According to HISS, a vacancy on the Si site near the interface of SiO2 on the polar faces of 4H-polytype SiC, model 4 (C-coordinated site (CN = 4) in 4H-SiC, d = 1.3 Å from interface 2, (000-1) C face in contact with SiO2) (remark: one site in one model; the defect moves or rebonds away from this site; the same calculation in HSE06 missed its lab check) has an effective U for charge state -2 of 0.26 eV and an effective U for charge state -3 of 0.74 eV.
According to TASK, Zn on Al's site near the interface of amorphous Al2O3 on amorphous InGa3Zn2O8 (1.3 Å into the amorphous Al2O3 from interface 2, at a site bonded to 4 O) (remark: one site in one model; involves a charge at which the stack's own anions bond to each other; a charge may be bound only by the small cell; the same calculation in HSE06 missed its lab check) has an effective U for charge state 0 of 0.94 eV.
At the TASK level, O_i point defect near the interface of a-HfO2 on a-InGaZnO4 (3.2 Å into the amorphous HfO2 from interface 2, bonded to 1 Hf + 1 O at charge +2, bonded to 1 Ga + 2 In + 1 Zn at charge -2) (remark: one site in one model; the defect moves or rebonds away from this site; not converged with the cell's size; its depth differs with its charge; the same calculation in HSE06 missed its lab check) shows an effective U for charge state +1 of -0.50 eV and an effective U for charge state -1 of -1.70 eV.
According to HISS, an N vacancy near the interface of Si3N4 on Si(111) (0.8 Å into the amorphous Si3N4 from interface 1, at a site bonded to 3 Si) (remark: one site in one model; the same calculation in HSE06 missed its lab check) has an effective U for charge state 0 of -0.47 eV.
At the TASK level, an Al vacancy near the interface of SiO2 on the polar faces of Al0.25Ga0.75N (1.4 Å into the Al0.25Ga0.75N from interface 2, the N face, (000-1), of Al0.25Ga0.75N against SiO2, at a site bonded to 4 N) (remark: one site in one model; the defect moves or rebonds away from this site; includes a wider rearrangement of the stack; the same calculation in HSE06 missed its lab check) shows an effective U for charge state 0 of -1.14 eV and an effective U for charge state -1 of 1.12 eV.
According to HSE06, an O vacancy near the interface of a HfO2 and SiO2 bilayer on Si(001), HfO2 outermost (d = 1.7 Å into a-SiO2 from the second SiO2–HfO2 interface (#3), 2 Si nearest neighbours) (remark: one site in one model; not converged with the cell's size; this method missed its lab check) has an effective U for charge state +1 of -1.96 eV.
According to HSE06, interstitial H near the interface of orthorhombic HfO2(100) on amorphous Al2O3 (3.6 Å into the amorphous Al2O3 from interface 1, bonded to 1 O at charge +1, bonded to 2 Al at charge -1) (remark: one site in one model; includes a wider rearrangement of the stack; this method missed its lab check) has an effective U for charge state 0 of -3.26 eV.
According to HISS, interstitial H near the HfO2/GaN(0001) interface (in GaN, 2.5 Å from the Ga-face GaN(0001)/HfO2 interface (no. 1), bonded to 1 N for q = +1 and 3 Ga for q = -1) (remark: one site in one model; the same calculation in HSE06 missed its lab check) has an effective U for charge state 0 of -1.99 eV.
According to r²SCAN, Cl_i point defect near the interface of a-HfO2 on a-In3GaZn2O8 (on the amorphous In3GaZn2O8 side of interface 2 at 0.3 Å, 1 O + 1 Zn neighbours in the +1 state and 2 Hf + 1 Zn in the -1 state) (remark: one site in one model; includes a wider rearrangement of the stack; the defect moves or rebonds away from this site; not converged with the cell's size; the same calculation in HSE06 missed its lab check) has an effective U for charge state 0 of -0.87 eV.
According to HISS, interstitial O near the interface of SiO2 on GaN(1-100) (0.7 Å into the amorphous SiO2 from interface 1, bonded to 2 Ga + 1 Si at charge +2, bonded to 1 Ga + 1 Si at charge -2) (remark: one site in one model; includes a wider rearrangement of the stack; the defect moves or rebonds away from this site; the same calculation in HSE06 missed its lab check) has an effective U for charge state +1 of -0.03 eV and an effective U for charge state 0 of 2.23 eV.
At the HISS level, O_i point defect near the interface of a-SiO2 on a-InGaZnO4 (3.7 Å deep in the amorphous InGaZnO4 measured from interface #1, number of bonds: 1 to O for charge +2 e, 2 to Ga and 1 to In for charge -2 e) (remark: one site in one model; includes a wider rearrangement of the stack; the defect moves or rebonds away from this site; not converged with the cell's size; its depth differs with its charge; the same calculation in HSE06 missed its lab check) shows an effective U for charge state +1 of -0.93 eV and an effective U for charge state -1 of -0.71 eV.